PBEsol on HSE06 geometries predicts that the point defect Li_Zn in IGZO (P2/m, no. 10) (Ga and Zn ordered in rows, charge +1, spin 1, about C1 symmetry, nucleus: Zn with 4 O at 1.94 to 1.98 Å, 2.54 Å from the atom with the most spin) has a quadrupole coupling constant of ⁶⁷Zn of -6.27 MHz and a spin density integrated over the atom's Voronoi cell of 0.027 electrons.

DD-PBE0 on HSE06 geometries predicts that the point defect Sb_Zn in zinc(II) oxide (charge +2, spin 1/2, about C3v symmetry, nucleus: Zn with 4 O at 1.93 to 2.08 Å, 3.35 Å from the atom with the most spin, mean of 6 alike) (remark: this charge is never the stable one) has a quadrupole coupling constant of ⁶⁷Zn of 22.2 MHz and a spin density integrated over the atom's Voronoi cell of 0.005 electrons.